Calculated properties

Within HSE06 on r2SCAN geometries, an O atom (bonded to 3 In and 1 Ga; 3.83 Å from the defect) at an O vacancy (charge 0; the missing O was bonded to 2 Ga and 1 Zn; nearest metals Ga at 1.4 Å, Ga at 1.6 Å, Zn at 2.2 Å, Ga at 3.3 Å and In at 3.3 Å) in low-density a-InGaZnO₄ model with ρ = 5.24 g·cm⁻³ (remark: such values missed their lab check; a learned potential made the glass) is found to have a quadrupole coupling C_Q of ¹⁷O of -2.80 MHz.